Calculated properties

* reaction SiH<sub>4</sub>* + Br* → SiH<sub>3</sub>* + HBr* on Mo(110) precovered with 6.2 Br per nm², surface cell area 1.12 nm²: harmonic transition-state theory on optB88-vdW//rev-vdW-DF2 (remark: the same calculation in rev-vdW-DF2 missed its lab check on clean surfaces' barriers; an adsorbed state may be short-lived; it may split as it lands; the barrier may be too high, as the path starts above the reactants' lowest state; only an estimate, as no saddle converged; further bonds break past the saddle) log10 of the forward rate constant in s⁻¹ at 200 °C, per site at unit coverages -9.2, log10 of the forward rate constant in s⁻¹ at 300 °C, per site at unit coverages -4.9, log10 of the forward rate constant in s⁻¹ at 400 °C, per site at unit coverages -1.9